Compound & System & Theory & Remark & Result \\
\hline
gaseous AuCl(PH3) & name: chloro(phosphine)gold & ωB97M-V//ωB97X-D3(BJ) & the ion may have a lower form & H(1s) character of the attached electron's orbital at the anion's equilibrium geometry 28 %; Au(6s) character of the attached electron's orbital at the anion's equilibrium geometry 22 %; P(3p) character of the attached electron's orbital at the anion's equilibrium geometry 21 %; P(3s) character of the attached electron's orbital at the anion's equilibrium geometry 7 %; Cl(3p) character of the attached electron's orbital at the anion's equilibrium geometry 7 %; excess-electron orbital weight outside the occupied free-atom shells (relaxed anion) 13 % \\
gas-phase ion-pair formation e⁻ + GeH3(NEtMe) → GeH3⁻ + NEtMe⁺ (rearranged) + e⁻ & - & r2SCAN-D4//ωB97X-D3(BJ) & not checked against measurements & E$_{th}$ (thermochemical, 0 K) 6.47 eV \\
molybdenum interstitial in amorphous hydrogenated silicon, 10 at.% hydrogen & charge 0, mean over cells' lowest sites & r2SCAN+rVV10 on r2SCAN geometries & not checked against measurements; a learned potential made the glass; the glass settled further in some cells & E$_{sol}$ (ref. bulk Mo) 0.34 eV; formation energy with μ_Mo set to the energy of an isolated Mo atom -5.64 eV \\
CH$_2$CCH$_2$ adsorbed on the Ru (10$\bar{1}$1) facet & - & detailed balance with unit sticking on RPBE//rev-vdW-DF2 & the same calculation in rev-vdW-DF2 missed its lab check on binding energies & base-10 logarithm of the desorption rate constant in s⁻¹ at 200 °C -0.4; base-10 logarithm of the desorption rate constant in s⁻¹ at 300 °C 2.8; base-10 logarithm of the desorption rate constant in s⁻¹ at 400 °C 5.0 \\
monoclinic hafnium dioxide & Os incorporated on the Hf sublattice (Os$_{\mathrm{Hf}}$), net spin 0 μB at charge -2 and 1 μB at charge -3 & HSE06 hybrid DFT & a lower electronic state was found; one charge is never the lowest (negative U); the host also self-traps holes; such energies were too low in their lab check & vertical emission energy for radiative hole capture at charge state -3 2.87 eV \\
aqueous Ge-Si oxidation by CH3CO3H (SiGe cluster model: Ge(SiH$_3$)F$_2$-SiH$_3$) & 3 further explicit waters, etchant at 1 mol/L, multistep oxidation & ωB97M-V/C-PCM//B3LYP-D4 & this method missed its lab check & free energy of the pre-reaction complex with respect to the isolated reactants at 25 °C 22.2 kJ mol⁻¹; Gibbs energy of activation for TS1 measured from the separated reactants (Si-O formation and H transfer, 25 °C) 57.1 kJ mol⁻¹; Gibbs energy at 25 °C of intermediate 1 (bond not yet cleaved) with respect to the infinitely separated reactants 42.8 kJ mol⁻¹; Gibbs free energy of the second intermediate (bond cleaved, nothing in its place) relative to the separated reactants at 25 °C 43.8 kJ mol⁻¹; Gibbs energy of the third transition state relative to the separated reactants (Ge-O forms, O-O breaks and H transfer, 25 °C) 70.8 kJ/mol; G(product complex) − G(separated reactants) at 25 °C -433.1 kJ mol⁻¹ \\
BH$_2$(AsH$_3$) + H channel of gas-phase BH$_3$(AsH$_3$) dissociation & - & r2SCAN-D4//ωB97X-D3(BJ) & not checked against measurements & BDE(0 K) 3.83 eV \\
gaseous Ni(CO)3(PF3) & name: tricarbonyl(trifluorophosphine)nickel & ωB97M-V without VV10//ωB97X-D3(BJ) & - & permanent dipole moment (PDM) 0.81 D \\
clean Cu(111) & reaction EtI → C2H4I* + H* (by C-H scission; EtI = iodoethane), 0.88 nm² cell & optB88-vdW//r2SCAN+rVV10 & r2SCAN+rVV10 missed its lab check on barriers; a lower path may exist & activation energy E$_a$ referenced to the adsorbed state 1.63 eV; apparent activation energy relative to the separated reactants 0.93 eV \\
an isolated pair of neutral Ta and Os atoms & lowest electronic state found, relative to the separate atoms & scalar-relativistic LDA & not checked against measurements; lacks spin-orbit coupling, which matters here & V(r = 1.8 Å) -6.547 eV; V(r = 2 Å) -8.498 eV \\
Cl at the Σ3 (111)[1$\bar{1}$0] symmetric tilt grain boundary in bcc Mo & substituting for Mo, 1.45 solute atoms per nm² & r2SCAN meta-GGA & - & nearest-neighbour Cl–Mo spacing (minimum) 2.34 Å; Bader charge of the Cl solute -0.94 e; solute-induced expansion normal to the boundary (relative to the clean boundary) -0.09 Å \\
clean Co(0001) & H2O adsorbed on a full inhibitor layer of bis(dimethylamino)dimethylsilane (bound by SiMe2(NMe2)2 → SiC6H17N2* + ½ H2; 0.7 per nm²), 1.47 nm² cell & optB88-vdW//r2SCAN+rVV10 & r2SCAN+rVV10 missed its lab check on layers' densities and losses & molecular adsorption energy (negative if bound) -0.41 eV \\